compound & case & functional & remark & result \\
\hline
Ti(CH$_3$)Cl$_3$(a) → Ti(CH$_2$)Cl$_3$(a) + H(a) on Al-terminated Al$_3$Ti(110) predosed to a coverage of 10.0 Cl atoms/nm² & surface cell area 1.4 nm² & harmonic transition-state theory on optB88-vdW//rev-vdW-DF2 & the same calculation in rev-vdW-DF2 missed its lab check on clean surfaces' barriers; the surface itself rearranges; an adsorbed state may be short-lived; the layer has a lower arrangement that the search missed; the layer rearranges into a higher form than its reference, and a lower one may exist; may include a further rebuilding of the surface; a lower path may have been missed; may be too fast, as any rise to the separated fragments isn't counted & log10 of the forward rate constant in s⁻¹ (200 °C) -11.7; log10 of the forward rate constant in s⁻¹ (300 °C) -7.6; log10 of the forward rate constant in s⁻¹ (400 °C) -4.8 \\
reaction MoO2(acac)2* + O* → MoO2(CH3C(O)CC(CH3)O)(acac)* + OH* on Mo(110) precovered with 9.1 O per nm² & 1.75 nm² cell, acac: acetylacetonate & harmonic transition-state theory on optB88-vdW//rev-vdW-DF2 & the same calculation in rev-vdW-DF2 missed its lab check on clean surfaces' barriers; may be too fast, as any rise to the separated fragments isn't counted & log10 of the forward rate constant in s⁻¹ (200 °C, per site at unit coverages) -3.4; log10 of the forward rate constant in s⁻¹ (300 °C, per site at unit coverages) -0.5; log10 of the forward rate constant in s⁻¹ (400 °C, per site at unit coverages) 1.5 \\
CH$_3$OH(ads) → CH$_3$O(ads) + H(ads) on Ru(0001) at a F precoverage of 11.8 nm⁻² & surface cell area 1.02 nm² & harmonic transition-state theory on rev-vdW-DF2 & this method missed its lab check on clean surfaces' barriers; the barrier may be too high, as the path starts above the reactants' lowest state & log10 of the forward rate constant in s⁻¹ (200 °C) -5.9; log10 of the forward rate constant in s⁻¹ (300 °C) -2.5; log10 of the forward rate constant in s⁻¹ (400 °C) 0.0; log10 of the backward rate constant in s⁻¹ (300 °C, per site at unit coverages) 4.7; log10 of the reaction probability per collision from the gas (300 °C, if the layer doesn't block it) -7.6 \\
the reaction Al(CH3CH(CH2)CH3)2* + RuF5* → Al(CH3CH(CH2)CH3)2F* + RuF4* on Al/Ru-terminated RuAl(110) & - & harmonic transition-state theory on optB88-vdW//rev-vdW-DF2 & the same calculation in rev-vdW-DF2 missed its lab check on barriers; a lower minimum lies just before the saddle & log10 of the forward rate constant in s⁻¹ (200 °C, per site at unit coverages) 11.4; log10 of the forward rate constant in s⁻¹ (300 °C, per site at unit coverages) 11.7; log10 of the forward rate constant in s⁻¹ (400 °C, per site at unit coverages) 12.0 \\
reaction Co(tmeda)Cl2* → Co(tmeda)Cl* + Cl* on Si-terminated CoSi2(111) precovered with 2.7 N(CH3)2 per nm² & 1.49 nm² cell, tmeda: tetramethylethylenediamine & harmonic transition-state theory on rev-vdW-DF2 & this method missed its lab check on clean surfaces' barriers; a bond is so stretched that an adsorbate may be little more than its pieces; includes a transfer of charge that depends on the cell, and is probably overstated; only an estimate, as no saddle converged; may be too fast, as any rise to the separated fragments isn't counted & log10 of the forward rate constant in s⁻¹ (200 °C) 10.3; log10 of the forward rate constant in s⁻¹ (300 °C) 10.5; log10 of the forward rate constant in s⁻¹ (400 °C) 10.7 \\
reaction Ta(NH2)Cp2* → Ta(NH2)(Cp)* + (Cp)* on N-terminated ε-TaN(10-11) & - & harmonic transition-state theory on RPBE//rev-vdW-DF2 & - & log10 of the forward rate constant in s⁻¹ (200 °C) 11.3; log10 of the forward rate constant in s⁻¹ (300 °C) 11.7; log10 of the forward rate constant in s⁻¹ (400 °C) 11.9; log10 of the backward rate constant in s⁻¹ (300 °C, per site at unit coverages) 4.9 \\
reaction Ni(acac)* → Ni* + acac* on Si-terminated NiSi2(111) & acac: acetylacetonate & harmonic transition-state theory on RPBE//rev-vdW-DF2 & - & log10 of the forward rate constant in s⁻¹ (200 °C) 11.8; log10 of the forward rate constant in s⁻¹ (300 °C) 12.0; log10 of the forward rate constant in s⁻¹ (400 °C) 12.2; log10 of the backward rate constant in s⁻¹ (300 °C, per site at unit coverages) 10.8 \\
c-[CCHCH(O)CHCH]* + O* → c-[CCCHCH(O)CH]* + OH* on Rh(100) & - & harmonic transition-state theory on r2SCAN+rVV10//rev-vdW-DF2 & the same calculation in rev-vdW-DF2 missed its lab check on barriers & log10 of the forward rate constant in s⁻¹ (200 °C, per site at unit coverages) 0.2; log10 of the forward rate constant in s⁻¹ (300 °C, per site at unit coverages) 2.3; log10 of the forward rate constant in s⁻¹ (400 °C, per site at unit coverages) 3.9; log10 of the backward rate constant in s⁻¹ (300 °C, per site at unit coverages) 3.4 \\
ring opening of adsorbed cyclo[CCCCHCH] to adsorbed CCHCHCC on the mixed Si/Ti-terminated Ti$_5$Si$_3$(0001) surface & - & harmonic transition-state theory on rev-vdW-DF2 & this method missed its lab check on barriers; the program warned about an electronic state & log10 of the forward rate constant in s⁻¹ (200 °C) -0.8; log10 of the forward rate constant in s⁻¹ (300 °C) 1.7; log10 of the forward rate constant in s⁻¹ (400 °C) 3.4; log10 of the backward rate constant in s⁻¹ (300 °C) 8.3 \\
reaction Ti(C6H6)2* → Ti(cyclo[CCHCHCHCHCH])(C6H6)* + H* on Si-terminated C54-TiSi2(111) precovered with 8.8 Cl per nm² & surface cell area 1.82 nm² & harmonic transition-state theory on RPBE//rev-vdW-DF2 & the surface itself rearranges; an adsorbed state may be short-lived; the layer has a lower arrangement that the search missed; the barrier may be far too high, as the path may not begin at the reactant's lowest pose; the layer rearranges into a higher form than its reference, and a lower one may exist; may include a further rebuilding of the surface; only an estimate, as no saddle converged; may be too fast, as any rise to the separated fragments isn't counted & log10 of the forward rate constant in s⁻¹ (200 °C) -5.2; log10 of the forward rate constant in s⁻¹ (300 °C) -2.1; log10 of the forward rate constant in s⁻¹ (400 °C) 0.1 \\
reaction Ni(tmeda)Cl2* → NiCl2* + tmeda* on Al/Ni-terminated NiAl(110) precovered with 11.0 H per nm² & 1.64 nm² cell, tmeda: tetramethylethylenediamine & harmonic transition-state theory on optB88-vdW//rev-vdW-DF2 & the same calculation in rev-vdW-DF2 missed its lab check on clean surfaces' barriers; only an estimate, as no saddle converged; may be too fast, as any rise to the separated fragments isn't counted & log10 of the forward rate constant in s⁻¹ (200 °C) 5.8; log10 of the forward rate constant in s⁻¹ (300 °C) 7.1; log10 of the forward rate constant in s⁻¹ (400 °C) 7.9 \\
reaction Cu(hfac)2* → Cu(hfac)* + hfac* on Al/Cu-terminated θ-CuAl2(101) & hfac: hexafluoroacetylacetonate & harmonic transition-state theory on rev-vdW-DF2 & this method missed its lab check on barriers; a bond is so stretched that an adsorbate may be little more than its pieces; the program warned about an electronic state; it probably has a faster way to split; no saddle was found on the path; further bonds break past the saddle & log10 of the forward rate constant in s⁻¹ (200 °C) 13.0; log10 of the forward rate constant in s⁻¹ (300 °C) 13.1; log10 of the forward rate constant in s⁻¹ (400 °C) 13.1 \\